Calculated properties

| Crystal | Space group | System | Theory | Remark | Result |
|---|---|---|---|---|---|
| O1 Se3 Zn4 | Amm2, orthorhombic | - | DFT-PBE | - | mixing energy relative to ZnO and ZnSe in the P42/mnm structure 113.9 meV/atom |
| S4 Se4 Sn3 W1 | P-6m2, hexagonal | - | rVV10 | - | average DOS within approximately ±0.4 eV of the Fermi level 0.376 states/eV per atom; frequency of the highest optical mode at Γ in the computed cell 357.9 cm⁻¹ |
| SnScSbTe4 | - | sheet | DFT-PBE | doubtful: it includes the strain energy of another functional's geometry | E_f -0.5 eV atom⁻¹ |
| ordered Ga0.5Al0.5P | R3m, rhombohedral | (11-20) surface plane, 5.8 Å thin film | PW91 | - | ionization energy 5.6 eV |
| ZrTaC2 (zirconium tantalum carbide) | R-3m, rhombohedral | (11-20) surface plane, 8.0 Å thin film | DFT-PBEsol | - | workfunction 3.7 eV |
| Hf5Zr2N7 | C2/m | - | DFT-PBE | - | lattice parameter a 14.04 Å; b lattice parameter 3.212 Å; c lattice constant 7.902 Å; β (conventional cell) 112.0 ° |
| Fe3PtPdNi intermetallic | Amm2, orthorhombic | (010) surface plane, 7.4 Å thin film | DFT-PBEsol | - | mean distance to the closest neighbouring atom 2.480 Å; vertical distance between the film's topmost and bottommost nuclei 5.678 Å; minimum interatomic distance 2.438 Å |
| LiFe6Ge4 (lithium iron germanide) | R-3m, rhombohedral | - | DFT-PBEsol | not the ground state | magnetic moment 0.8 Bohr magnetons per atom |